First-principles data

At the RPA level, Cu(111) under a methylated silica monolayer that faces it with 4 Si–H groups per Si8O12 cell (a model of a low-k dielectric) (remark: not checked against measurements; an idealized interface; sensitive to the k-points) shows a thermodynamic work of adhesion of 0.092 J m-2. At the r2SCAN ΔSCF level, a Ga atom (neighbours O at 1.86, 1.87 and 1.88 Å; H at 1.55 Å; nearest metal Ga at 2.81 Å; 1.55 Å from the defect) at an O vacancy holding one H (charge +1; as H on metal; the missing O was bonded to 3 Ga; nearest metals Ga at 2.0 Å, Ga at 2.4 Å, Ga at 2.5 Å, Ga at 3.1 Å and Zn at 3.5 Å) in amorphous ternary oxide containing gallium and zinc in a mole ratio of 5 to 1 (remark: not checked against measurements; a learned potential made the glass; without the cell's charged background, about 0.2 eV higher per unit of positive charge) shows a ΔE$_B$(Ga 2p) with respect to the pristine-film Ga average of -0.13 eV.